At the a mean-field microkinetic model on optB88-vdW//rev-vdW-DF2 (worse than guessing on published processes) level, thermal atomic layer deposition of CoSi2 from Co(CO)3(NO) followed by SiH4 on the Si-terminated CoSi2(111) surface (doses: 10 Pa for 2 s then 100 Pa for 10 s, with 5 s purges) (remark: this model missed its lab check; the model has no sink for the precursor's carbon, so any that stays limits growth; saturation is unsure, as dense layers rebuild the surface; no growth of CoSi2, with solid Si3N4 favoured; that may be false, as this functional puts deposition too far uphill; not yet steady) shows a net growth per cycle of cobalt at a deposition temperature of 300 °C of 0.017 atoms/nm² and a net growth per cycle of silicon at a deposition temperature of 300 °C of 0.035 atoms/nm².
At the a mean-field microkinetic model on rev-vdW-DF2 (worse than guessing on published processes) level, the Co(acac)2/purge/Si2Cl6/purge/H2/purge thermal ALD cycle for CoSi on CoSi(100) (Co/Si termination) (doses: 10 Pa for 2 s then 100 Pa for 10 s then 100 Pa for 10 s, with 5 s purges, acac: acetylacetonate) (remark: this model missed its lab check; growth from the precursor alone may be false; the model has no sink for the precursor's carbon, so any that stays limits growth; some by-products' volatility is assumed; by-products leave only because the model's crowding weakens their binding; self-limited growth, off the film's composition) shows a net growth per cycle of cobalt at a deposition temperature of 400 °C of 1.4 atoms/nm² and a net growth per cycle of silicon at a deposition temperature of 400 °C of 0.50 atoms/nm².